Simulation summary

Q: What does r²SCAN+rVV10 give for a surface Ru atom (bonded to 6 Al and 4 Ru, and to Cl of the adsorbate; 0.1 Å above the adsorbate-free surface's top heavy atom) beside intact adsorbed SiMe3Cl on bare, unpassivated (110) RuAl (adsorption density 1.00 nm⁻²) (remark: at best metastable, as a reacted form is lower)?
A: The shortest Ru–Al bond length is 2.58 Å, the distance from Ru to its farthest bonded Al neighbor is 2.64 Å, the minimum bond distance r$_{min}$(Ru–Ru) is 2.98 Å, the Ru-Ru bond length (max) is 3.05 Å and the Ru–Cl bond length to the adsorbate is 2.57 Å.